crystal; symmetry; case; theory; result
Pt3CuAl6; P3m1; -; HSE03; calculated bandgap energy 0.00 eV
SnGe3(010) surface; Imm2; hydrogen-terminated film, 13.7 Å thick; GGA-PBEsol; DOS within ~0.2 eV of EF 0.029 states/eV per atom
Cd4MnS4Se(100) surface; I-4; 4.6 Å slab; HISS; calculated bandgap energy 2.52 eV
HfVO4(001) surface; P21/c; 9.7 Å slab; GGA-PBEsol; "DOS within ~0.2 eV of EF 0.372 states/eV per atom; spin polarization P close to the Fermi level 100 %; maximum atom-resolved spin moment 0.980 μ_B"